DFT results

Task: estimate the derived from DFT (r2SCAN) result for AlO₄N (F4̄3m).
Answer: energy gap E_g of the r²SCAN calculation used as input to G₀W₀ 1.26 eV